First-principles data

compound & system & method & remark & result \\
\hline
amorphous indium gallium zinc oxide with an atomic ratio of In:Ga:Zn = 10:1:1 & In atom (bonded to 6 O; 2.75 Å from the defect) at interstitial H (charge +1; as a hydroxyl; nearest metals In at 2.5 Å, In at 2.7 Å, Ga at 2.7 Å, In at 2.8 Å and In at 2.9 Å) & LAK on r2SCAN geometries & such values missed their lab check, which had only other elements; a learned potential made the glass; includes a lasting rearrangement of the glass & nuclear quadrupole interaction constant C_Q(¹¹⁵In) 185 MHz \\
low-density amorphous structure of InGaZnO$_4$ at 5.53 grams per cubic centimetre & In atom (bonded to 5 O; 3.95 Å from the defect) at an O vacancy (charge +2; the missing O was bonded to 1 In, 1 Ga and 1 Zn; nearest metals Ga at 1.8 Å, Zn at 1.8 Å, In at 2.2 Å, Zn at 2.8 Å and Zn at 3.3 Å) & LAK on r2SCAN geometries & such values missed their lab check, which had only other elements; a learned potential made the glass; the sign means little, as η is near 1 & nuclear quadrupole interaction constant C_Q(¹¹⁵In) 263 MHz \\
a-InZnO (In:Zn = 1:1) & In atom (bonded to 6 O; to 5 O without the defect; 2.04 Å from the defect) at an O vacancy holding one H (charge +1; as H on metal; the missing O was bonded to 3 In and 1 Zn; nearest metals In at 2.0 Å, In at 2.3 Å, In at 2.5 Å, Zn at 2.6 Å and Zn at 2.6 Å) & LAK on r2SCAN geometries & such values missed their lab check, which had only other elements; a learned potential made the glass & nuclear quadrupole interaction constant C_Q(¹¹⁵In) -153 MHz \\
amorphous indium gallium zinc oxide with an atomic ratio of In:Ga:Zn = 3:1:1 & In atom (bonded to 5 O at 2.03 to 2.38 Å), defect-free, quenched sample 1 & r2SCAN with semicore states & such values missed their lab check, which had only other elements; a learned potential made the glass; the sign means little, as η is near 1 & nuclear quadrupole interaction constant C_Q(¹¹⁵In) 118 MHz \\
amorphous indium gallium zinc oxide with an atomic ratio of In:Ga:Zn = 1:3:2 & In atom (neighbours O at 2.08, 2.12, 2.13, 2.16 and 2.28 Å; nearest metal Ga at 3.09 Å; 2.58 Å from the defect) at interstitial H (charge +1; as a hydroxyl; nearest metals Ga at 2.4 Å, Zn at 2.6 Å, In at 2.6 Å, Ga at 2.7 Å and Zn at 2.9 Å) & LAK on r2SCAN geometries & such values missed their lab check, which had only other elements; a learned potential made the glass & nuclear quadrupole interaction constant C_Q(¹¹⁵In) 290 MHz; asymmetry parameter η of the electric field gradient tensor 0.11 \\
amorphous In-Ga-Zn oxide (In:Ga:Zn = 2:1:2) & In atom (bonded to 6 O; 3.33 Å from the defect) at interstitial H (charge -1; as a hydroxyl; nearest metals Ga at 2.3 Å, In at 2.4 Å, In at 2.6 Å, Zn at 2.7 Å and In at 2.9 Å) & LAK on r2SCAN geometries & such values missed their lab check, which had only other elements; a learned potential made the glass; metals trap two of the electrons, and in HSE06 such forms are almost never as stable as charge +1; the sign means little, as η is near 1 & nuclear quadrupole interaction constant C_Q(¹¹⁵In) -150 MHz \\
amorphous indium gallium zinc oxide with an atomic ratio of In:Ga:Zn = 4:2:3 & In atom (bonded to 6 O; 3.63 Å from the defect) at interstitial H (charge -1; as H on metal; nearest metals Ga at 1.8 Å, In at 1.8 Å, Zn at 2.5 Å, In at 2.8 Å and Ga at 2.8 Å) & HSE06 on r2SCAN geometries & such values missed their lab check, which had only other elements; a learned potential made the glass; usually not the lowest form at this charge & nuclear quadrupole interaction constant C_Q(¹¹⁵In) -109 MHz \\
a-InGaO (In:Ga = 1:1) & In atom (bonded to 6 O; 2.80 Å from the defect) at an O vacancy holding one H (charge -1; as H on metal; the missing O was bonded to 3 In and 1 Ga; nearest metals Ga at 1.7 Å, In at 1.8 Å, In at 2.5 Å, Ga at 3.6 Å and Ga at 3.7 Å) & LAK on r2SCAN geometries & such values missed their lab check, which had only other elements; a learned potential made the glass; metals trap two of the electrons, and in HSE06 such forms are almost never as stable as charge +1 & nuclear quadrupole interaction constant C_Q(¹¹⁵In) -176 MHz \\